DFT results

formula	space group	system	theory	remark	result
Pt	Fm-3m	in shear on (001) along [110], other stresses relaxed	RPBE	not checked against measurements; sensitive to the electronic smearing; in r2SCAN an instability sets in before the peak	shear strain (engineering) at peak stress 15.4 %
Rh/N/Rh sandwich with fcc (111) leads and an N coverage of 12.4 atoms/nm²	-	listed from the bottom up, close-packed rows parallel, the two leads twinned	PBEsol + Landauer transport	the same calculation in r2SCAN missed its lab check on sharp joins of pure metals; an idealized interface	area-specific resistance 0.784 fΩ m²; average probability of electron reflection 62.9 %; Landauer G/A 0.8031 ×10¹⁵ S/m²
Al(N(CH3)2)Cl2 on the Al-terminated Al3Ta(110) surface	-	-	rev-vdW-DF2	this method missed its lab check on binding energies	harmonic free energy of adsorption at 10 Pa and 200 °C -1.30 eV; harmonic free energy of adsorption at 10 Pa and 300 °C -1.01 eV; harmonic free energy of adsorption at 10 Pa and 400 °C -0.73 eV
single gas-phase pair of neutral Al and Pd atoms	-	lowest electronic state found, relative to the separate atoms	scalar-relativistic Hartree-Fock	not checked against measurements	E_int at R = 0.2 Å 10791.4 eV; E_int at R = 0.25 Å 6617.8 eV; E_int at R = 0.3 Å 4351.7 eV; E_int at R = 0.35 Å 3033.5 eV; E_int at R = 0.4 Å 2166.4 eV; E_int at R = 0.45 Å 1553.4 eV